The reaction O-[C3H9Si]* + Cu(hfac)2 → O-Cu(hfac)* + [C3H9Si]hfac (Cu(hfac)2 = bis(hexafluoroacetylacetonato)copper) at a full inhibitor layer of (dimethylamino)trimethylsilane (bound by SiMe3(NMe2) + H* → SiC3H9* + C2H7N; 2.8 per nm²) on amorphous SiO2 with 4.1 OH per nm² (1.45 nm² cell, gas at 10 Pa) was studied in transition-state theory on optB88-vdW//r2SCAN+rVV10 (remark: not checked against measurements; crowded by its periodic images; one patch of a glass that a learned potential made; the slab has a lower form; with estimated vibrations), where its log10(k/s⁻¹) from the adsorbed state at 250 °C equals -11.8. Within transition-state theory on optB88-vdW//r2SCAN+rVV10, the reaction O-H* + Mo(C6H6)2 → O-Mo(C6H6)(C6H6·H)* on TiN(111), with a full layer of O in the places of the next N, and H on one O in three (0.93 nm² cell, gas at 10 Pa) (remark: r2SCAN+rVV10 missed its lab check on sticking probabilities; a lower path may exist; the path was followed in a higher electronic state; with estimated vibrations) is found to have a log10(k/s⁻¹) from the adsorbed state at 250 °C of -3.2. The reaction Ru(chd)(CO)3 → Ru(CO)3* + chd* (Ru(chd)(CO)3 = tricarbonyl(1,3-cyclohexadiene)ruthenium) at a full inhibitor layer of acetylacetone (enol) (bound by Hacac → C5H7O2* + ½ H2; 2.7 per nm²), less one molecule per cell, on clean Cu(111) surface (in-plane cell area 1.48 nm², pressure of the gas 10 Pa) was studied in transition-state theory on rev-vdW-DF2//r2SCAN+rVV10 (remark: not checked against measurements; a higher saddle may lie on the way; the inhibitors move aside, over an unknown barrier; with estimated vibrations), where its log10(k/s⁻¹) from the adsorbed state at 250 °C equals 8.3. Within transition-state theory on optB88-vdW//r2SCAN+rVV10, the reaction Ru(EtCp)2 → Ru(EtCp)* + EtCp* (Ru(EtCp)2 = bis(ethylcyclopentadienyl)ruthenium) on NiAl (110), bare (in-plane cell area 0.92 nm², pressure of the gas 10 Pa) (remark: r2SCAN+rVV10 missed its lab check on sticking probabilities; a lower path may exist; crowded by its periodic images; with estimated vibrations) is found to have a log10(k/s⁻¹) from the adsorbed state at 250 °C of -4.9. The reaction W(CO)6 → W(CO)5* + CO* at a full inhibitor layer of butanethiol (bound by BuSH → C4H9S* + ½ H2; 6.1 per nm²), less one molecule per cell, on clean W(110) surface (in-plane cell area 1.48 nm², pressure of the gas 10 Pa) was studied in transition-state theory on rev-vdW-DF2//r2SCAN+rVV10 (remark: not checked against measurements; a structure isn't fully relaxed; an upper limit; from a constrained structure, not a true saddle; the reference layer relaxed to a lower form; the top may be a constrained point on the way into the layer; the true top may be higher; with estimated vibrations), where its log10(k/s⁻¹) from the adsorbed state at 250 °C equals -15.4. The reaction HfCp2Me2 → C12H15Hf* + H* (by C-H scission; HfCp2Me2 = bis(cyclopentadienyl)dimethylhafnium) at a full inhibitor layer of acetic acid (bound by AcOH → C2H3O2* + ½ H2; 7.6 per nm²) on clean Ru(0001) surface (in-plane cell area 1.57 nm², pressure of the gas 10 Pa) was studied in transition-state theory on rev-vdW-DF2//r2SCAN+rVV10 (remark: not checked against measurements; a surface atom is drawn up, over an unknown barrier; from a constrained structure, not a true saddle; the inhibitors move aside, over an unknown barrier; with estimated vibrations), where its log10(k/s⁻¹) from the adsorbed state at 250 °C equals -45.2. Within transition-state theory on optB88-vdW//r2SCAN+rVV10, the reaction Ru(chd)(CO)3 → C9H7O3Ru* + H* (by C-H scission; Ru(chd)(CO)3 = tricarbonyl(1,3-cyclohexadiene)ruthenium) on amorphous WO3 with 4.1 OH per nm² (a model of tungsten's native oxide) (1.46 nm² cell, gas at 10 Pa) (remark: r2SCAN+rVV10 missed its lab check on sticking probabilities; a higher saddle may lie on the way; an unconfirmed saddle; an upper limit; one patch of a glass that a learned potential made; with estimated vibrations) is found to have a log10(k/s⁻¹) from the adsorbed state at 250 °C of -8.1. Within transition-state theory on HSE06-D3(BJ)//r2SCAN+rVV10, the reaction [C6H6N]* + HfCl4 → Cl* + [C6H6N]HfCl3 at a full inhibitor layer of aniline (bound by aniline → C6H6N* + H*; 2.7 per nm²), less one molecule per cell, on unpassivated a-Al2O3 slab without adsorbates (in-plane cell area 1.11 nm², pressure of the gas 10 Pa) (remark: not checked against measurements; from a constrained structure, not a true saddle; one patch of a glass that a learned potential made; the products lie above the transition state; with estimated vibrations) is found to have a log10(k/s⁻¹) from the adsorbed state at 250 °C of -3.6. Within transition-state theory on optB88-vdW//r2SCAN+rVV10, the reaction Hf(NMe2)4 → C8H23HfN4* + H* (by C-H scission; Hf(NMe2)4 = tetrakis(dimethylamido)hafnium) at a full inhibitor layer of butylphosphonic acid (bound by BuPO3H2 → PC4H10O3* + H*; 3.8 per nm²), less one molecule per cell, on bare C54 TiSi2(001) surface (in-plane cell area 1.57 nm², pressure of the gas 10 Pa) (remark: not checked against measurements; the slab has a lower form; with estimated vibrations) is found to have a log10(k/s⁻¹) from the adsorbed state at 250 °C of -1.1. The reaction Si3H8 → SiH(SiH3)2* + H* (opening one of the surface's Si-Ge bonds) on H-terminated Si0.5Ge0.5(100)-(2×1) (one H per dimer atom) (in-plane cell area 1.22 nm², pressure of the gas 10 Pa) was studied in transition-state theory on HSE06-D3(BJ)//r2SCAN+rVV10 (remark: r2SCAN+rVV10 missed its lab check on sticking probabilities; one random arrangement of the alloy; with estimated vibrations), where its log10(k/s⁻¹) from the adsorbed state at 250 °C equals -6.8. The reaction O-[C3H9Si]* + Ru(EtCp)2 → O-Ru(EtCp)* + [C3H9Si]EtCp (Ru(EtCp)2 = bis(ethylcyclopentadienyl)ruthenium) at a full inhibitor layer of (dimethylamino)trimethylsilane (bound by SiMe3(NMe2) + H* → SiC3H9* + C2H7N; 2.5 per nm²) on amorphous Si2N2O with surface coverages of 1.7 nm⁻² for NH2, 3.4 nm⁻² for OH and 3.4 nm⁻² for NH (in-plane cell area 1.18 nm², pressure of the gas 10 Pa) was studied in transition-state theory on ωB97M-V//r2SCAN+rVV10 (remark: not checked against measurements; from a constrained structure, not a true saddle; its edge-sharing tetrahedra may be unusually reactive; one patch of a glass that a learned potential made; the slab has a lower form; with estimated vibrations), where its log10(k/s⁻¹) from the adsorbed state at 250 °C equals -39.0. The reaction [C4H10O3Si]H* + HfCl4 → [C4H10O3Si]HfCl3* + HCl at a full inhibitor layer of butyltrihydroxysilane (bound by Si(nBu)(OH)3 + OH* → SiC4H11O3* + H2O; 4.2 per nm²) on a-HfO2 with an OH site density of 6.7 sites/nm² (in-plane cell area 1.19 nm², pressure of the gas 10 Pa) was studied in transition-state theory on ωB97M-V//r2SCAN+rVV10 (remark: not checked against measurements; from a constrained structure, not a true saddle; one patch of a glass that a learned potential made; the products lie above the transition state; the reference layer relaxed to a lower form; with estimated vibrations), where its log10(k/s⁻¹) from the adsorbed state at 250 °C equals 4.9 and its lg of the reactive collision probability at the surface at 250 °C equals -6.2. Within transition-state theory on optB88-vdW//r2SCAN+rVV10, the reaction [C6H5O]* + Hf(NMe2)4 → NMe2* + [C6H5O]Hf(NMe2)3 (Hf(NMe2)4 = tetrakis(dimethylamido)hafnium) at a full inhibitor layer of phenol (bound by phenol → C6H5O* + H*; 1.7 per nm²) on amorphous Si3N4 with 4.3 NH2 and 4.3 NH per nm² (1.16 nm² cell, gas at 10 Pa) (remark: not checked against measurements; from a constrained structure, not a true saddle; its edge-sharing tetrahedra may be unusually reactive; one patch of a glass that a learned potential made; the slab has a lower form; with estimated vibrations) is found to have a log10(k/s⁻¹) from the adsorbed state at 250 °C of -8.8. Within transition-state theory on optB88-vdW//r2SCAN+rVV10, the reaction Hf(NMe2)4 → Hf(NMe2)3* + NMe2* (Hf(NMe2)4 = tetrakis(dimethylamido)hafnium) at a full inhibitor layer of aniline (bound by aniline → C6H6N* + H*; 2.7 per nm²) on bare NiSi(010) surface, indexed in Pnma with b as the shortest axis (in-plane cell area 1.13 nm², pressure of the gas 10 Pa) (remark: not checked against measurements; from a constrained structure, not a true saddle; the slab has a lower form; with estimated vibrations) is found to have a log10(k/s⁻¹) from the adsorbed state at 250 °C of -18.8. Within transition-state theory on ωB97M-V//r2SCAN+rVV10, the reaction Si-H* + Ru(dmbd)(CO)3 → Si-Ru(CO)3(dmbd·H)* (Ru(dmbd)(CO)3 = tricarbonyl(2,3-dimethylbutadiene)ruthenium) on 4H-SiC(0001), with one H on each top Si atom (0.98 nm² cell, gas at 10 Pa) (remark: r2SCAN+rVV10 missed its lab check on sticking probabilities; on the hexagonally stacked one of this polytype's two terraces; with estimated vibrations) is found to have a log10(k/s⁻¹) from the adsorbed state at 250 °C of -7.9. The reaction N-H* + Ru(dmbd)(CO)3 → N-Ru(CO)3(dmbd·H)* (Ru(dmbd)(CO)3 = tricarbonyl(2,3-dimethylbutadiene)ruthenium) on Si(100)-(2×1), with one NH2 and one H on each dimer, and every NH2 on the same side of the row (1.18 nm² cell, gas at 10 Pa) was studied in transition-state theory on HSE06-D3(BJ)//r2SCAN+rVV10 (remark: r2SCAN+rVV10 missed its lab check on sticking probabilities; a lower path may exist; with estimated vibrations), where its log10(k/s⁻¹) from the adsorbed state at 250 °C equals -3.0. The reaction Ru(acac)2(CO)2 → Ru(acac)2(CO)* + CO* (Ru(acac)2(CO)2 = bis(acetylacetonato)dicarbonylruthenium) on clean Co(0001) surface (in-plane cell area 1.47 nm², pressure of the gas 10 Pa) was studied in transition-state theory on optB88-vdW//r2SCAN+rVV10 (remark: r2SCAN+rVV10 missed its lab check on sticking probabilities; crowded by its periodic images; the adsorbed molecule has a nearly broken bond; with estimated vibrations), where its log10(k/s⁻¹) from the adsorbed state at 250 °C equals 8.4. Within transition-state theory on HSE06-D3(BJ)//r2SCAN+rVV10, the reaction O-H* + Ru(tmm)(CO)3 → O-Ru(CO)3(tmm·H)* (Ru(tmm)(CO)3 = tricarbonyl(trimethylenemethane)ruthenium) at a full inhibitor layer of (dimethylamino)trimethylsilane (bound by SiMe3(NMe2) + H* → SiC3H9* + C2H7N; 2.8 per nm²) on wurtzite-type CoO(0001) surface with a bridging OH coverage of 5.7 nm⁻² (model of the native oxide of Co) (in-plane cell area 1.40 nm², pressure of the gas 10 Pa) (remark: not checked against measurements; from a constrained structure, not a true saddle; with estimated vibrations) is found to have a log10(k/s⁻¹) from the adsorbed state at 250 °C of -34.2. Within transition-state theory on optB88-vdW//r2SCAN+rVV10, the reaction HfCp2Me2 → Hf(C5H5)2Me* + Me* (HfCp2Me2 = bis(cyclopentadienyl)dimethylhafnium) on clean Mo(110) surface (in-plane cell area 1.12 nm², pressure of the gas 10 Pa) (remark: r2SCAN+rVV10 missed its lab check on sticking probabilities; a higher saddle may lie on the way; a lower path may exist; other bonds change too; the adsorbed molecule has a nearly broken bond) is found to have a log10(k/s⁻¹) from the adsorbed state at 250 °C of 12.2. The reaction O-[C3H9Si]* + MoCl5 → O-MoCl4* + [C3H9Si]Cl at a full inhibitor layer of (dimethylamino)trimethylsilane (bound by SiMe3(NMe2) + H* → SiC3H9* + C2H7N; 2.7 per nm²), less one molecule per cell, on model native oxide of Mo: a-MoO3, 4.1 OH nm⁻² (in-plane cell area 1.46 nm², pressure of the gas 10 Pa) was studied in transition-state theory on optB88-vdW//r2SCAN+rVV10 (remark: not checked against measurements; may be too low, as electrons probably enter the slab's coarsely sampled conduction band; one patch of a glass that a learned potential made; with estimated vibrations), where its log10(k/s⁻¹) from the adsorbed state at 400 °C equals -9.0.